Simulation summary

When hexagonal TiNiIn (space group #189) is calculated with r2SCAN, the magnetization is 0.16 T and the P(E_F) is 39 %.
We ran HSE06 on triclinic C12H40As2Mn3N8S8 (space group #2) and found that its calculated minimum direct band gap is 2.52 eV.
We ran r2SCAN on orthorhombic Hf5Al (space group #65) and found that its unscreened intraband plasma energy is 3.24 eV, its minimum principal-axis bare plasma energy ħω_p,min is 3.11 eV, its lowest plasmon frequency is 17.13 eV, its localized surface plasmon resonance quality factor −ε_1/ε_2 at 633 nm is 0.29, its solar absorptance at zero transmittance is 39 % and its light transmittance τ_v of a 10 nm layer is 25 %.
We ran HSE06 on monoclinic FeCo2ZnC (space group #12) and found that its calculated energy band gap is 0.00 eV.